Relaxed structures from a DFT study of the reaction O-Ta(NMe2)2(OH)2* + H2O → O-Ta(NMe2)(OH)3* + HNMe2 (co-reactant's ligand exchange; following O-H* + Ta(NMe2)5 → O-Ta(NMe2)4* + HNMe2 and then O-Ta(NMe2)4* + H2O → O-Ta(NMe2)3(OH)* + HNMe2 and then O-Ta(NMe2)3(OH)* + H2O → O-Ta(NMe2)2(OH)2* + HNMe2; the grafted Ta is bonded to one O and one OH of the surface) on α-cristobalite SiO2(101) with 4.9 single silanols per nm²

They can include metastable forms, forms that only their symmetry keeps from distorting, and reference structures, such as a clean host or a free molecule. Many lattices were held, and may come from another functional. Learned potentials proposed many of the starting structures, and made any amorphous part.

A slab (2 C, 24 H, 1 N, 67 O, 32 Si and 1 Ta atoms), relaxed in r2SCAN+rVV10 with the first 40 atoms held:
127
Lattice="12.8567 0 0 -2.0524 12.6918 0 0 0 27.5" pbc="T T F"
H 7.08 2.814 6
H 3.353 5.987 6
H -0.375 9.16 6
H 8.755 12.333 6
H 1.73 0.184 6.474
H 10.859 3.357 6.474
H 7.132 6.53 6.474
H 3.405 9.703 6.474
O 5.86 1.102 7.332
O 2.133 4.275 7.332
O 11.262 7.448 7.332
O 7.535 10.621 7.332
Si 6.589 2.542 7.355
Si 2.862 5.715 7.355
Si -0.866 8.888 7.355
Si 8.264 12.061 7.355
Si 2.254 0.294 7.843
O 9.266 0.518 7.774
Si 11.383 3.467 7.843
O 5.539 3.691 7.774
Si 7.656 6.64 7.843
O 1.812 6.864 7.774
Si 3.929 9.813 7.843
O 10.942 10.037 7.774
O 0 2.816 7.898
O 9.129 5.989 7.898
O 5.402 9.162 7.898
O 1.675 12.335 7.898
Si 5.232 0.017 8.345
O 2.383 1.84 8.29
Si 1.505 3.19 8.345
O 11.512 5.013 8.29
Si 10.634 6.363 8.345
O 7.785 8.186 8.29
Si 6.907 9.536 8.345
O 4.058 11.358 8.29
O 7.806 2.577 8.414
O 4.078 5.75 8.414
O 0.351 8.923 8.414
O 9.48 12.096 8.414
Si 1.652 8.066 8.848
Si 10.78 11.24 8.848
Si 9.107 1.718 8.855
O 10.408 2.676 8.864
Si 5.377 4.89 8.854
O 6.679 5.847 8.865
O 2.952 9.024 8.869
O -0.77 12.19 8.869
O 5.234 0.679 9.81
O 1.557 3.842 9.818
O 10.642 7.005 9.828
O 6.906 10.163 9.831
O 5.175 4.295 10.341
O 1.455 7.492 10.348
O 10.582 10.668 10.347
O 8.946 1.131 10.353
O 0.141 2.145 11.213
Si 4.641 0.446 11.284
Si 0.903 3.574 11.263
O 9.218 5.362 11.291
Si 10.008 6.775 11.295
O 5.5 8.527 11.339
Si 6.29 9.939 11.307
O 1.891 11.665 11.31
O -0.135 4.762 11.6
O 5.28 11.157 11.648
O 3.572 1.592 11.652
O 9.012 7.991 11.66
Si 9.462 1.362 11.875
Si 5.695 4.491 11.865
Si 1.966 7.638 11.873
Si -1.756 10.872 11.863
O -0.272 10.242 12.044
O 10.936 0.746 12.113
O 7.163 3.852 12.056
O 3.442 7.04 12.086
O 9.576 2.931 12.224
O 5.832 6.057 12.225
O 5.861 0.545 12.33
O 2.076 9.204 12.315
Si 1.263 10.6 12.337
O -1.593 12.43 12.258
Si 12.481 1.12 12.362
O 2.053 3.593 12.399
Si 8.687 4.275 12.376
O 11.205 6.776 12.385
Si 4.988 7.418 12.415
O 7.491 9.988 12.384
Si 3.369 2.735 12.798
O 4.661 3.712 12.839
Si -0.36 5.88 12.753
O 0.93 6.863 12.841
Si 8.8 9.13 12.802
Si 5.081 12.324 12.754
O 8.436 0.584 12.855
O 10.095 10.105 12.859
O -0.14 1.808 13.823
O 1.494 11.251 13.839
O 8.781 4.872 13.879
O 5.257 7.934 13.921
H 0.776 1.806 14.141
O 3.025 2.069 14.229
H 9.654 5.099 14.221
O -0.69 5.164 14.173
O 4.718 11.687 14.186
H -0.404 4.249 14.284
O 8.61 8.507 14.28
H 7.765 8.074 14.449
H 4.6 8.498 14.387
H 2.628 9.155 14.401
H 0.802 11.164 14.508
H 3.702 1.504 14.682
H 5.706 1.135 15.043
O 3.272 9.445 15.058
O 4.987 0.606 15.408
Ta 3.387 11.334 15.555
H 6.174 10.459 15.767
O 1.724 11.352 16.548
C 5.994 10.682 16.819
H 1.312 12.186 16.793
N 4.636 11.177 17.027
H 6.727 11.433 17.141
H 6.156 9.768 17.403
C 4.363 11.48 18.423
H 3.33 11.802 18.552
H 5.03 12.275 18.779
H 4.531 10.591 19.044

A slab (2 C, 24 H, 1 N, 67 O, 32 Si and 1 Ta atoms), relaxed in r2SCAN+rVV10 with the first 40 atoms held:
127
Lattice="12.8567 0 0 -2.0524 12.6918 0 0 0 27.5" pbc="T T F"
H 7.08 2.814 6
H 3.353 5.987 6
H -0.375 9.16 6
H 8.755 12.333 6
H 1.73 0.184 6.474
H 10.859 3.357 6.474
H 7.132 6.53 6.474
H 3.405 9.703 6.474
O 5.86 1.102 7.332
O 2.133 4.275 7.332
O 11.262 7.448 7.332
O 7.535 10.621 7.332
Si 6.589 2.542 7.355
Si 2.862 5.715 7.355
Si -0.866 8.888 7.355
Si 8.264 12.061 7.355
Si 2.254 0.294 7.843
O 9.266 0.518 7.774
Si 11.383 3.467 7.843
O 5.539 3.691 7.774
Si 7.656 6.64 7.843
O 1.812 6.864 7.774
Si 3.929 9.813 7.843
O 10.942 10.037 7.774
O 0 2.816 7.898
O 9.129 5.989 7.898
O 5.402 9.162 7.898
O 1.675 12.335 7.898
Si 5.232 0.017 8.345
O 2.383 1.84 8.29
Si 1.505 3.19 8.345
O 11.512 5.013 8.29
Si 10.634 6.363 8.345
O 7.785 8.186 8.29
Si 6.907 9.536 8.345
O 4.058 11.358 8.29
O 7.806 2.577 8.414
O 4.078 5.75 8.414
O 0.351 8.923 8.414
O 9.48 12.096 8.414
Si 10.779 11.241 8.849
Si 9.106 1.718 8.855
O 10.408 2.675 8.864
Si 5.376 4.889 8.855
O 6.679 5.845 8.866
Si 1.653 8.068 8.851
O 2.954 9.024 8.869
O -0.77 12.19 8.868
O 5.253 0.688 9.805
O 1.554 3.833 9.823
O 10.639 6.998 9.831
O 6.911 10.16 9.831
O 8.935 1.127 10.349
O 5.166 4.292 10.341
O 1.46 7.52 10.363
O 10.575 10.68 10.351
O 0.122 2.139 11.214
O 1.859 11.659 11.246
Si 4.638 0.427 11.262
Si 0.897 3.561 11.266
O 9.222 5.348 11.298
Si 10.006 6.764 11.299
O 5.52 8.503 11.332
Si 6.295 9.925 11.304
O 3.563 1.568 11.632
O -0.127 4.76 11.607
O 5.269 11.131 11.637
O 9.01 7.98 11.666
Si 9.442 1.344 11.876
Si 5.685 4.474 11.867
Si 1.964 7.658 11.892
Si -1.757 10.874 11.867
O 7.156 3.839 12.048
O -0.269 10.254 12.023
O 10.918 0.726 12.105
O 3.44 7.063 12.105
O 9.562 2.911 12.235
O 5.811 6.035 12.244
O 5.835 0.5 12.334
Si 1.264 10.617 12.323
O -1.599 12.432 12.28
Si 12.457 1.115 12.363
O 2.046 3.561 12.403
Si 8.679 4.261 12.378
O 11.205 6.767 12.388
Si 4.995 7.415 12.423
O 2.07 9.221 12.363
O 7.495 9.985 12.381
O 8.412 0.56 12.847
Si 3.364 2.701 12.786
O 4.656 3.676 12.838
Si -0.356 5.878 12.759
O 0.927 6.87 12.847
Si 8.801 9.125 12.804
Si 5.065 12.285 12.758
O 10.099 10.094 12.858
O -0.189 1.818 13.821
O 1.508 11.267 13.828
O 8.758 4.858 13.881
O 5.281 7.943 13.921
H 1.054 12.101 14.018
H 0.713 1.797 14.173
O 3.017 1.989 14.2
H 9.623 5.105 14.228
O -0.676 5.16 14.18
O 4.71 11.642 14.182
H -0.427 4.233 14.274
O 8.603 8.505 14.282
H 4.63 8.519 14.384
H 2.665 9.158 14.381
H 7.742 8.102 14.454
H 3.718 1.515 14.721
H 5.684 1.089 15.04
O 3.307 9.438 15.046
O 4.947 0.569 15.384
Ta 3.378 11.322 15.587
H 6.248 10.571 15.765
H 1.122 10.555 16.748
O 1.796 11.23 16.658
C 6.066 10.82 16.81
N 4.686 11.25 17.014
H 6.761 11.617 17.104
H 6.278 9.936 17.424
C 4.412 11.606 18.398
H 3.377 11.926 18.514
H 5.074 12.421 18.718
H 4.591 10.745 19.056

A slab (2 C, 24 H, 1 N, 67 O, 32 Si and 1 Ta atoms), relaxed in r2SCAN+rVV10 with the first 40 atoms held:
127
Lattice="12.8567 0 0 -2.0524 12.6918 0 0 0 27.5" pbc="T T F"
H 7.08 2.814 6
H 3.353 5.987 6
H -0.375 9.16 6
H 8.755 12.333 6
H 1.73 0.184 6.474
H 10.859 3.357 6.474
H 7.132 6.53 6.474
H 3.405 9.703 6.474
O 5.86 1.102 7.332
O 2.133 4.275 7.332
O 11.262 7.448 7.332
O 7.535 10.621 7.332
Si 6.589 2.542 7.355
Si 2.862 5.715 7.355
Si -0.866 8.888 7.355
Si 8.264 12.061 7.355
Si 2.254 0.294 7.843
O 9.266 0.518 7.774
Si 11.383 3.467 7.843
O 5.539 3.691 7.774
Si 7.656 6.64 7.843
O 1.812 6.864 7.774
Si 3.929 9.813 7.843
O 10.942 10.037 7.774
O 0 2.816 7.898
O 9.129 5.989 7.898
O 5.402 9.162 7.898
O 1.675 12.335 7.898
Si 5.232 0.017 8.345
O 2.383 1.84 8.29
Si 1.505 3.19 8.345
O 11.512 5.013 8.29
Si 10.634 6.363 8.345
O 7.785 8.186 8.29
Si 6.907 9.536 8.345
O 4.058 11.358 8.29
O 7.806 2.577 8.414
O 4.078 5.75 8.414
O 0.351 8.923 8.414
O 9.48 12.096 8.414
Si 10.781 11.241 8.85
Si 9.106 1.718 8.855
O 10.408 2.675 8.865
Si 5.376 4.89 8.854
O 6.68 5.846 8.867
Si 1.652 8.066 8.852
O 2.953 9.024 8.869
O -0.771 12.193 8.868
O 5.253 0.689 9.806
O 1.546 3.839 9.82
O 10.638 6.996 9.832
O 6.911 10.171 9.827
O 5.165 4.292 10.341
O 8.935 1.128 10.351
O 1.458 7.503 10.355
O 10.592 10.675 10.352
O 0.102 2.166 11.225
Si 4.626 0.446 11.261
Si 0.882 3.586 11.262
O 9.217 5.361 11.316
Si 10.003 6.776 11.301
O 5.511 8.51 11.307
Si 6.287 9.93 11.295
O 1.82 11.697 11.256
O 3.57 1.606 11.628
O -0.132 4.793 11.603
O 5.258 11.133 11.635
O 9.008 7.996 11.656
Si 9.434 1.349 11.879
Si 5.681 4.49 11.866
Si 1.972 7.678 11.881
Si -1.751 10.882 11.872
O 10.909 0.735 12.123
O 7.147 3.846 12.059
O 3.44 7.055 12.086
O -0.268 10.263 12.068
O 9.549 2.917 12.239
O 5.818 6.052 12.231
O 5.821 0.502 12.343
O 2.095 9.246 12.288
Si 1.277 10.621 12.333
O -1.603 12.447 12.262
Si 12.45 1.126 12.366
O 2.034 3.592 12.397
Si 8.67 4.268 12.387
O 11.199 6.791 12.393
Si 4.988 7.426 12.404
O 7.483 9.992 12.378
O 8.399 0.564 12.847
Si 3.353 2.738 12.779
O 4.646 3.71 12.846
Si -0.352 5.913 12.757
O 0.926 6.909 12.847
Si 8.794 9.139 12.796
Si 5.054 12.286 12.752
O 10.087 10.115 12.856
O -0.182 1.813 13.83
O 1.54 11.282 13.835
O 8.747 4.855 13.895
O 5.272 7.962 13.897
H 1.181 12.176 13.94
H 0.734 1.821 14.149
O 2.991 2.028 14.192
H 9.607 5.138 14.228
O -0.659 5.196 14.183
O 4.704 11.641 14.185
H -0.413 4.268 14.271
O 8.594 8.512 14.273
H 4.62 8.562 14.34
H 7.73 8.112 14.436
H 3.694 1.563 14.718
H 5.632 1.12 14.897
O 3.469 9.465 15.143
O 4.935 0.619 15.338
H 2.775 8.886 15.473
Ta 3.409 11.384 15.609
H 6.198 10.501 15.992
H 0.872 11.246 16.573
O 1.826 11.21 16.645
C 6.032 10.967 16.964
N 4.678 11.493 17.067
H 6.767 11.773 17.087
H 6.208 10.215 17.744
C 4.399 12.127 18.344
H 3.37 12.486 18.379
H 7.125 0.286 18.506
H 4.546 11.412 19.164

A slab (2 C, 24 H, 1 N, 67 O, 32 Si and 1 Ta atoms), relaxed in r2SCAN+rVV10 with the first 40 atoms held:
127
Lattice="12.8567 0 0 -2.0524 12.6918 0 0 0 27.5" pbc="T T F"
H 7.08 2.814 6
H 3.353 5.987 6
H -0.375 9.16 6
H 8.755 12.333 6
H 1.73 0.184 6.474
H 10.859 3.357 6.474
H 7.132 6.53 6.474
H 3.405 9.703 6.474
O 5.86 1.102 7.332
O 2.133 4.275 7.332
O 11.262 7.448 7.332
O 7.535 10.621 7.332
Si 6.589 2.542 7.355
Si 2.862 5.715 7.355
Si -0.866 8.888 7.355
Si 8.264 12.061 7.355
Si 2.254 0.294 7.843
O 9.266 0.518 7.774
Si 11.383 3.467 7.843
O 5.539 3.691 7.774
Si 7.656 6.64 7.843
O 1.812 6.864 7.774
Si 3.929 9.813 7.843
O 10.942 10.037 7.774
O 0 2.816 7.898
O 9.129 5.989 7.898
O 5.402 9.162 7.898
O 1.675 12.335 7.898
Si 5.232 0.017 8.345
O 2.383 1.84 8.29
Si 1.505 3.19 8.345
O 11.512 5.013 8.29
Si 10.634 6.363 8.345
O 7.785 8.186 8.29
Si 6.907 9.536 8.345
O 4.058 11.358 8.29
O 7.806 2.577 8.414
O 4.078 5.75 8.414
O 0.351 8.923 8.414
O 9.48 12.096 8.414
Si 5.378 4.889 8.847
Si 1.654 8.068 8.848
Si 10.78 11.241 8.849
Si 9.106 1.718 8.857
O 10.409 2.675 8.865
O 6.678 5.848 8.867
O 2.952 9.026 8.87
O -0.77 12.191 8.868
O 5.259 0.674 9.809
O 1.552 3.829 9.827
O 10.646 7 9.829
O 6.883 10.182 9.828
O 5.171 4.262 10.318
O 8.932 1.134 10.355
O 1.474 7.504 10.356
O 10.585 10.678 10.352
O 0.11 2.144 11.223
Si 4.633 0.452 11.266
Si 0.89 3.563 11.269
O 9.229 5.354 11.296
Si 10.009 6.771 11.296
O 5.483 8.549 11.326
Si 6.276 9.964 11.312
O 1.824 11.697 11.287
O 3.574 1.624 11.591
O -0.133 4.765 11.607
O 9.011 7.987 11.651
O 5.261 11.163 11.705
Si 5.704 4.483 11.831
Si 9.43 1.354 11.886
Si 1.976 7.647 11.883
Si 11.095 10.876 11.873
O 7.165 3.835 12.031
O 10.903 0.724 12.117
O 5.851 6.057 12.133
O 3.454 7.067 12.129
O -0.274 10.255 12.054
O 9.575 2.923 12.235
O 2.076 9.222 12.33
Si 1.26 10.616 12.338
O -1.608 12.435 12.279
O 5.808 0.53 12.354
Si 12.442 1.115 12.365
O 2.032 3.565 12.417
Si 8.682 4.266 12.374
O 11.207 6.778 12.387
Si 5.024 7.413 12.391
O 7.492 9.988 12.373
Si 3.386 2.743 12.758
O 4.651 3.746 12.816
Si -0.355 5.887 12.757
O 0.933 6.875 12.841
Si 8.794 9.125 12.795
Si 5.036 12.331 12.821
O 8.394 0.599 12.867
O 10.09 10.097 12.857
O -0.201 1.813 13.828
O 8.742 4.868 13.875
O 5.374 7.87 13.9
O 1.543 11.198 13.867
H 2.821 9.154 14.059
H 1.204 12.082 14.078
H 0.71 1.813 14.156
O 3.103 2.012 14.177
H 9.598 5.147 14.221
O -0.662 5.177 14.184
H -0.451 4.238 14.26
O 8.604 8.49 14.267
O 4.66 11.728 14.254
H 7.742 8.091 14.442
H 4.735 8.442 14.376
H 3.829 1.516 14.621
O 3.339 9.352 14.854
O 4.637 0.296 15.584
Ta 3.335 11.131 15.605
H 1.166 8.871 15.874
H 4.089 0.486 16.354
H -0.101 9.913 16.558
C 0.911 9.51 16.718
H 5.515 11.536 16.739
N 1.885 10.576 16.864
O 4.651 11.171 16.967
H 0.879 8.891 17.624
H 0.645 11.925 17.94
C 1.602 11.386 18.037
H 2.401 12.108 18.226
H 1.526 10.753 18.931
